First-principles data

Calculations on BSe (boron monoselenide) in P6₃mc with G0W0 with the Wannier-Mott model (from r2SCAN) (remark: with the binding by the Wannier-Mott model) yield an energy of the lowest-lying direct excitonic state at the G₀W₀+BSE level of 3.90 eV.